HSE06 on r²SCAN geometries predicts that the metal with the most spin at an O vacancy holding one H (charge 0; with one electron trapped on metals) in melt-quenched amorphous InGaZnO4 (quench rate 270 K/ps) (remark: not checked against measurements; a learned potential made the glass; this method's Ga and In couplings were 30 to 70% too small in two measured radicals; the isotropic part lacks core polarization; such forms are almost never the stable ones; some sites may ionize in a larger cell; some sites aren't minima in HSE06) has an isotropic ¹¹⁵In hyperfine coupling (mean over 8 sites where that is In) of 5477 MHz, a ¹¹⁵In isotropic hyperfine parameter a_iso (lower end of the range over 8 sites where that metal is In) of 3361 MHz, a highest ¹¹⁵In Fermi contact hyperfine coupling over 8 sites where the metal in question is In of 7475 MHz, a scatter (1σ) of the isotropic ¹¹⁵In hyperfine coupling (over 8 sites where that is In) of 1355 MHz, an isotropic ¹¹⁵In hyperfine coupling (mean over the 3 sites where it's bonded to 3 O) of 5350 MHz and an isotropic ¹¹⁵In hyperfine coupling (mean over the 3 sites where it's bonded to 4 O) of 6670 MHz.